At the B3LYP-D4/C-PCM level, the first intermediate in the aqueous cleavage of the Ge-N bond of GeF3-NH2 (a cluster model of the oxidised surface of a nitride of Ge) by F⁻ (3 further explicit waters, etchant at 1 mol/L, associative path; at this point: adduct) shows a germanium–nitrogen separation along the bond to the leaving group of 1.810 angstrom, a new Ge–O bond length of 1.931 angstrom and an angle between the newly formed bond and the leaving-group bond of 92 °.

At the B3LYP-D4/C-PCM level, the third transition state in the aqueous cleavage of the Ge-N bond of GeF3-NH2 (a cluster model of the oxidised surface of a nitride of Ge) by OH⁻ (3 further explicit waters, etchant at 1 mol/L, associative path; at this point: 2 H transfers) shows a germanium–nitrogen separation along the bond to the leaving group of 1.937 angstrom and a modulus of the imaginary frequency ω_i of 1041 1/cm.